Compound; Space group; Case; Functional; Remark; Result
cadmium sulphide; P63mc, no. 186; wurtzite, (10-10)[-12-10] shear, all other stress components relaxed; HSE06 on r2SCAN geometries; the same calculation in r2SCAN missed its lab check; ideal shear strength τ_max (estimated at the strain where the r2SCAN stress peaks) 3.25 GPa
zinc-blende GaP; F-43m; Si on Ga's site next to a vacancy of P, charge +1, spin 1/2, about Cs symmetry, nucleus: P with 1 Si at 2.29 Å and 3 Ga at 2.39 Å, 2.29 Å from the atom with the most spin; DFT-HSE06; "this charge is never the stable one; the isotropic part lacks core polarization"; "weakest principal phosphorus-31 hyperfine coupling 35.6 MHz; median-magnitude eigenvalue of A(³¹P) 39.1 MHz; strongest principal phosphorus-31 hyperfine coupling 77.3 MHz"
InGaZnO4 in the amorphous phase; -; "O atom (bonded to 2 In and 1 Zn; 2.74 Å from the defect) at an O vacancy (charge +2; the missing O was bonded to 2 Ga and 1 Zn; nearest metals Zn at 2.1 Å, Ga at 2.4 Å, Zn at 2.9 Å, Ga at 2.9 Å and In at 3.1 Å)"; HSE06 on r2SCAN geometries; "such values missed their lab check; a learned potential made the glass"; ¹⁷O quadrupolar coupling constant C_Q 5.87 MHz
O vacancy decorated with 2 H atoms near the amorphous SiO2/amorphous InGaZnO4 interface; -; within non-crystalline InGaZnO4, 3.1 Å from interface no. 2; DFT-HSE06; "one site in one model; the glass itself may hold the carrier; the passivant doesn't stay bonded at the defect; an unsure charge correction; this method missed its lab check"; E_t − E_v (+4/+2), a-InGaZnO4 2.31 eV
bare TiN(100); -; "surface Ti atom (bonded to 5 N, and to Cl of the adsorbate; level with the adsorbate-free surface's top heavy atom; one of 4 alike) beside intact adsorbed GeCl4, coverage 0.86 per nm²"; RPBE ΔSCF on r2SCAN+rVV10 geometries; "its lab check passed, but had no case like this; partly dissociated, with a bond stretched by over 18%"; binding energy offset of the titanium 2p3/2 photoemission peak from the substrate's own peak 0.23 eV
aqueous conversion of [Y(C3H2O4)2(H2O)5]⁻ (square antiprismatic, singlet, ligand bound by 3 carboxyl O) to [Y(C3H2O4)2(H2O)6]⁻ (dodecahedral, singlet, ligand bound by 2 carboxyl O); -; "balanced by liquid water; ligand, in any protonation state: malonate"; ωB97M-V/SMD//B3LYP-D4 with 12 explicit outer waters and a learned potential's vibrations; "not checked against measurements; unsure by about 10 kJ/mol"; standard ΔG at 25 °C 10.0 kJ mol⁻¹
interstitial chlorine in amorphous indium gallium oxide (In:Ga = 1:5); -; at a site where it is a chloride anion at net charge -1, Cl bound to In neighbors at 2.57 and 2.94 Å, electron chemical potential at the CBM, μ_Cl = ½μ(Cl2); DD-PBE0; "a learned potential made the glass; not checked against measurements; one site in one model; includes a lasting rearrangement of the glass"; E_form, charge state -1 -1.71 eV
α-cristobalite SiO2(101) at a hydroxyl coverage of 4.9 nm⁻² (one OH per silanol Si); -; "reaction Ga-O-H* + GaMe3 → Ga-O-GaMe2* + CH4 (next cycle's ligand exchange; following O-H* + GaMe3 → O-GaMe2* + CH4 and then O-GaMe2* + H2O → O-GaMe(OH)* + CH4 and then O-GaMe(OH)* + H2O → O-Ga(OH)2* + CH4; the grafted Ga is bonded to one O and one OH of the surface), computational cell spanning 1.63 nm^2"; transition-state theory on HSE06-D3(BJ)//r2SCAN+rVV10; "r2SCAN+rVV10 missed its lab check on barriers; a higher saddle may lie on the way; a lower path may exist; the starting surface has a lower form"; "log10 of the pseudo-first-order rate constant (s⁻¹) for reaction of a free site with the gas at 1 Torr and 100 °C -0.9; log10 of the pseudo-first-order rate constant (s⁻¹) for reaction of a free site with the gas at 1 Torr and 200 °C -0.5; log10 of the pseudo-first-order rate constant (s⁻¹) for reaction of a free site with the gas at 1 Torr and 300 °C -0.2; log10 of the pseudo-first-order rate constant (s⁻¹) for reaction of a free site with the gas at 1 Torr and 400 °C 0.0; base-10 log of the elementary-step rate constant, in s⁻¹, from the adsorbed initial state at 100 °C 0.2; base-10 log of the elementary-step rate constant, in s⁻¹, from the adsorbed initial state at 200 °C 3.1"
Ni(Me-amd) adsorbed on Si-terminated NiSi2(111) precovered with 5.2 CH3 per nm²; -; 1.15 nm² cell, Me-amd: N,N'-dimethylacetamidinate; r2SCAN+rVV10//rev-vdW-DF2; the same calculation in rev-vdW-DF2 missed its lab check on clean surfaces; "energy of formation from Ni(s), CH4(g), NH3(g) and H2(g) 3.24 eV; adsorption energy relative to that on the clean surface (positive = destabilized) 0.43 eV"
(110)-oriented MgF2 surface; -; reaction Mg* + F* + H2O(g) → Mg(OH)* + HF(g) at a top Mg atom (originally bonded to 5 F), in-plane supercell area: 1.58 nm2; RPBE//r2SCAN+rVV10; not checked against measurements; ligand uptake energy (negative = exothermic) 0.66 eV
indium zinc oxide (amorphous, 1 In per 5 Zn); -; "O atom (neighbours Zn at 1.90 Å (which has 3 O), Zn at 2.02 Å (4 O), Zn at 2.09 Å (4 O), In at 2.24 Å (5 O); 2.25 Å from the defect) at an O vacancy holding one H (charge +1; as H on metal; the missing O was bonded to 4 Zn; nearest metals Zn at 1.9 Å, Zn at 2.0 Å, Zn at 2.1 Å, Zn at 2.1 Å and Zn at 3.5 Å)"; DFT-r2SCAN; "such values missed their lab check; a learned potential made the glass; the sign means little, as η is near 1"; "¹⁷O quadrupolar coupling constant C_Q 2.23 MHz; EFG asymmetry parameter η 0.85"
AlMo3; Pm-3n, no. 223; interstitial P diffusion, P_PH3 = P_H2 = 1 bar, hypothetical dilute solution with compound formation suppressed; PBEsol + harmonic transition-state theory on rescaled r2SCAN geometries and vibrations; not checked against measurements; "log₁₀[Φ/(atoms m⁻¹ s⁻¹)] at 100 °C -34.5; log₁₀[Φ/(atoms m⁻¹ s⁻¹)] at 400 °C -8.8; log₁₀[Φ/(atoms m⁻¹ s⁻¹)] at 800 °C 3.2"
amorphous In-Ga oxide (In:Ga = 1:1); -; "O atom (bonded to 3 In and 1 Ga; 3.75 Å from the defect) at an O vacancy with one H 3.4 Å away (charge -1; as H on metal; the missing O was bonded to 3 In and 1 Ga; the metals nearest to the vacant site are In at 1.5 Å, In at 2.0 Å, Ga at 2.2 Å, In at 3.3 Å and Ga at 3.6 Å)"; HSE06 on r2SCAN geometries; "such values missed their lab check; a learned potential made the glass; metals trap two of the electrons, and in HSE06 such forms are almost never as stable as charge +1; the sign means little, as η is near 1"; ¹⁷O quadrupolar coupling constant C_Q 1.75 MHz
first intermediate in the aqueous cleavage of the Si-Si bond of SiH2-Si on an edge of a ten-atom cage cut from silicon and capped with H, as on a (100) face (a cluster model of silicon) by NH2O⁻; -; "3 further explicit waters, etchant at 1 mol/L, associative path; at this point: adduct"; B3LYP-D4/C-PCM; -; "Si–Si_LG distance (LG: leaving group) 2.358 Å; d(Si–O) of the new bond 1.890 Å; bond angle between the newly attached and departing groups 93 °"
an In vacancy near the interface of Al2O3 on cation-terminated In0.5Ga0.5As(001); -; 0.3 Å into the In0.5Ga0.5As from interface 2, the lower cation-terminated (001) face of In0.5Ga0.5As against Al2O3, at a site bonded to 2 As + 3 O, Fermi level at the VBM of In0.5Ga0.5As, against tetragonal In; HISS; "one site in one model; the defect moves or rebonds away from this site; includes a wider rearrangement of the stack; not converged with the cell's size; a hybrid's energy for a metal is a doubtful reference; not checked against measurements"; E_form(q = +1) 2.38 eV
wurtzite AlN with oxygen substituted on 6.25% of anion sites and a compensating cation-vacancy concentration of 2.08% of cation sites; -; (0001) film at +3% biaxial strain, Al47N45O3 cell, uniform polarization reversal through the layered hexagonal structure; DFT-PBEsol; -; c-axis spontaneous polarization, half the polarization change on switching 114.5 μC cm⁻²
oxygen vacancy near the a-Al2O3/a-InGa3Zn2O8 interface; -; 2.3 Å into the amorphous InGa3Zn2O8 from interface 2, total charge 0, reaction: the O vacancy + H2 → 2 H on its cations; r2SCAN + transition-state theory with a kT/h prefactor; "one path at one site in one model; only one step of a longer route, starting from an intermediate; not checked against measurements"; "order of magnitude, log10(k/s⁻¹), of the forward rate with zero-point vibrational energy correction at 125 °C 8.1; order of magnitude, log10(k/s⁻¹), of the forward rate with zero-point vibrational energy correction at 400 °C 10.3; log10(k_reverse [s⁻¹]) at 125 °C, incl. ZPE -4.1; log10(k_reverse [s⁻¹]) at 400 °C, incl. ZPE 3.1"
HfSiO4; I41/amd; F on O's site next to F on O's site, charge +1, spin 1/2, about C2 symmetry, nucleus: O with 1 Si at 1.63 Å and 2 Hf at 2.19 to 2.24 Å, 1.63 Å from the atom with the most spin, mean of 2 alike; PBEsol on HSE06 geometries; "this charge is never the stable one; the sign means little, as η is near 1"; ¹⁷O NQCC -3.07 MHz
fluorinated α-Al2O3(0001), with 10.2 F per nm²; -; ligand transfer F* + Zn(C2H5)2 → C2H5* + ZnF(C2H5), which hands C2H5 to a top Al atom (originally bonded to 2 O and 2 F), 1.37 nm² cell; r2SCAN+rVV10; the starting site has a lower form; "interatomic C-Al distance in the activated complex (bond made by the reaction) 2.01 Å; interatomic Zn-F distance in the activated complex (bond made by the reaction) 1.95 Å; interatomic Zn-C distance in the activated complex (bond cleaved by the reaction) 2.40 Å; interatomic F-Al distance in the activated complex (bond cleaved by the reaction) 1.77 Å; lower bound for the TS imaginary mode (magnitude) 32 cm^-1"
the gas-phase abstraction Ta(N(CH3)2)5 + CH3 → Ta(CH3NCH2)(N(CH3)2)4 + CH4; -; -; PW6B95-D3(BJ)//ωB97X-D3(BJ); the same calculation in ωB97M-V missed its lab check on activation energies; ΔH‡(298 K) relative to separated reactants on the doublet surface 18.4 kJ mol⁻¹
the aqueous cleavage of the Zr-O bond of Zr(OH)3-OZr(OH)3 (a cluster model of ZrO2) by H3PO4; -; 4 further explicit waters, etchant at 1 mol/L, an alternative to the lowest path found, a path on which the metal first binds the new group; ωB97M-V/SMD//B3LYP-D4; "this method missed its lab check; the metal has fewer neighbors than in many solids, so may react far more easily than its film; the metal may hold too few waters; ωB97M-V's barriers on metals are below measured ones; forms with a further bridge, which can be much lower, were left out"; ΔG‡ at 25 °C (maximum rise in G from the reactants or any prior minimum) 65.3 kJ mol⁻¹
initial complex formed between Mo(NH2)2F4 and NH3 in the gas phase before protolytic cleavage to Mo(NH2)3F3 and HF; -; 2S+1 = 1; ωB97X-D3(BJ); -; "relative entropy at 298 K and 1 bar (vs. separated reactants) -157.0 J/(mol K); Hirshfeld fragment charge (first reactant) -0.23 e"
reconstructed, unterminated β-Ga2O3(010) slab; -; recoil ejection of Ga from the surface, one run with a 15.52 eV kick on the Ga atom 0.29 Å under the highest atom, 4-fold Ga-O bonded to the surface, 25° from the outward normal at a random open azimuth, 1.37 nm² surface cell at 0 K; r2SCAN molecular dynamics; -; "Ga rise (t = 82.35 fs) 3.51 Å; Ga rise (t = 99.75 fs) 4.04 Å; Ga rise (t = 118.31 fs) 4.55 Å; Ga rise (t = 137.75 fs) 5.06 Å"
molybdenum mononitride; Pnma, no. 62; Pd diffusing by the vacancy mechanism, replacing molybdenum, paired with a molybdenum vacancy, with b < c < a; RPBE on r2SCAN geometries; "not checked against measurements; the perfect host can distort, which makes this less sure; a structure wasn't relaxed in its final electronic state; activation energies built on it missed their lab check"; "diffusion barrier along [010] 2.54 eV; upper bound on the migration barrier for three-dimensional diffusion 2.69 eV; maximum saddle-point energy of the dopant-moving jumps, with the lowest dopant–vacancy pair as zero 0.67 eV"